compound	space group	system	theory	density of states N(E) averaged over approximately EF ± 0.4 eV [states/eV per atom]
yttrium zinc selenide (Y4ZnSe3)	I4/mmm, tetragonal	neutral Zn-site vacancy (VZn), cell size N_atoms = 32	r²SCAN	0.435